Calculated properties

Task: estimate the r²SCAN + T-matrix and Boltzmann transport result for nickel at an interstitial site (Ni_i) in zinc-blende aluminum arsenide (neutral) (remark: this method missed its lab check).
Answer: threshold defect concentration (lowering the lattice thermal conductivity at 300 K by 10%) 3.2e+18 cm⁻³ and threshold defect concentration (lowering the lattice thermal conductivity at 300 K by 50%) 4.5e+19 cm⁻³

Q: What does r²SCAN + T-matrix and Boltzmann transport give for fluorine at an interstitial site (F_i) in zinc-blende silicon carbide (charge +1, no free-carrier scattering) (remark: this method missed its lab check on dopants that give free carriers; the defect's scattering is probably a little low; may not be converged in the phonon mesh; rough, as an atom is too loosely held to be harmonic)?
A: The threshold defect concentration (lowering the lattice thermal conductivity at 300 K by 10%) is 1e+19 cm⁻³ and the threshold defect concentration (lowering the lattice thermal conductivity at 300 K by 50%) is 2e+20 cm⁻³.

Q: What does PBEsol (partly with r²SCAN force constants) + T-matrix and Boltzmann transport give for an iron atom occupying a germanium lattice site (FeGe) in zinc-blende Ge0.5Si0.5 (ordered model, neutral) (remark: the same calculation in r2SCAN missed its lab check; from a small supercell, whose images affect the defect strongly; the real, disordered material conducts heat much less well)?
A: The threshold defect concentration (lowering the lattice thermal conductivity at 300 K by 10%) is 1.5e+19 cm⁻³ and the threshold defect concentration (lowering the lattice thermal conductivity at 300 K by 50%) is 2e+20 cm⁻³.

Task: estimate the r²SCAN + T-matrix and Boltzmann transport result for Re on C's site in C (space group Fd-3m) (charge -1, no free-carrier scattering) (remark: this method missed its lab check on dopants that give free carriers).
Answer: threshold defect concentration (lowering the lattice thermal conductivity at 300 K by 10%) 1.1e+18 cm⁻³ and threshold defect concentration (lowering the lattice thermal conductivity at 300 K by 50%) 1.6e+19 cm⁻³

Q: What does PBEsol (partly with r²SCAN force constants) + T-matrix and Boltzmann transport give for a gallium atom occupying an aluminum lattice site (GaAl) in wurtzite aluminum nitride (space group P63mc) (neutral, averaged over directions) (remark: the same calculation in r2SCAN missed its lab check)?
A: The threshold defect concentration (lowering the lattice thermal conductivity at 300 K by 10%) is 7.6e+18 cm⁻³ and the threshold defect concentration (lowering the lattice thermal conductivity at 300 K by 50%) is 1.2e+20 cm⁻³.

Q: What does r²SCAN + T-matrix and Boltzmann transport give for Sb on Ga's site in ZnInGaO4 (space group R3m) (ordered model, neutral, averaged over directions) (remark: this method missed its lab check; the real, disordered material conducts heat much less well; rough, as an atom is too loosely held to be harmonic)?
A: The threshold defect concentration (lowering the lattice thermal conductivity at 300 K by 10%) is 5.2e+18 cm⁻³ and the threshold defect concentration (lowering the lattice thermal conductivity at 300 K by 50%) is 1.6e+20 cm⁻³.

Q: What does PBEsol (partly with r²SCAN force constants) + T-matrix and Boltzmann transport give for Zn on Al's site in zinc-blende AlP (space group F-43m) (charge -1, no free-carrier scattering) (remark: the same calculation in r2SCAN missed its lab check on dopants that give free carriers; the defect's scattering is probably a little low)?
A: The threshold defect concentration (lowering the lattice thermal conductivity at 300 K by 10%) is 7.9e+18 cm⁻³ and the threshold defect concentration (lowering the lattice thermal conductivity at 300 K by 50%) is 1.7e+20 cm⁻³.

Task: estimate the PBEsol (partly with r²SCAN force constants) + T-matrix and Boltzmann transport result for a tin atom occupying an aluminum lattice site (SnAl) in corundum (alumina) (charge -1, no free-carrier scattering, averaged over directions) (remark: the same calculation in r2SCAN missed its lab check on dopants that give free carriers; the defect's scattering is probably a little low; may not be converged in the phonon mesh).
Answer: threshold defect concentration (lowering the lattice thermal conductivity at 300 K by 10%) 1.6e+19 cm⁻³ and threshold defect concentration (lowering the lattice thermal conductivity at 300 K by 50%) 2.8e+20 cm⁻³

Q: What does r²SCAN + T-matrix and Boltzmann transport give for fluorine at an interstitial site (F_i) in germanium-I (charge -1, no free-carrier scattering) (remark: this method missed its lab check on dopants that give free carriers)?
A: The threshold defect concentration (lowering the lattice thermal conductivity at 300 K by 10%) is 3.8e+19 cm⁻³.

Task: estimate the HSE06 (partly with r²SCAN force constants) + T-matrix and Boltzmann transport result for a zinc atom occupying a gallium lattice site (ZnGa) in ZB gallium arsenide (charge -1, no free-carrier scattering) (remark: the same calculation in r2SCAN missed its lab check on dopants that give free carriers; the defect's scattering is probably a little low; the change in the bonds probably reaches beyond the atoms calculated).
Answer: threshold defect concentration (lowering the lattice thermal conductivity at 300 K by 10%) 8.2e+19 cm⁻³

Task: estimate the r²SCAN + T-matrix and Boltzmann transport result for a vanadium atom occupying a hafnium lattice site in monoclinic hafnium oxide (charge +1, no free-carrier scattering, averaged over directions) (remark: this method missed its lab check on dopants that give free carriers; the defect's scattering is probably a little low; the host's anharmonic force constants fit less well than usual).
Answer: threshold defect concentration (lowering the lattice thermal conductivity at 300 K by 10%) 5e+19 cm⁻³ and threshold defect concentration (lowering the lattice thermal conductivity at 300 K by 50%) 7.5e+20 cm⁻³

Task: estimate the r²SCAN + T-matrix and Boltzmann transport result for a silicon atom occupying a phosphorus lattice site (SiP) in zinc-blende indium phosphide (space group F-43m) (charge -1, no free-carrier scattering) (remark: this method missed its lab check on dopants that give free carriers; the defect's scattering is probably a little low; the change in the bonds probably reaches beyond the atoms calculated).
Answer: threshold defect concentration (lowering the lattice thermal conductivity at 300 K by 10%) 3.2e+19 cm⁻³ and threshold defect concentration (lowering the lattice thermal conductivity at 300 K by 50%) 5.4e+20 cm⁻³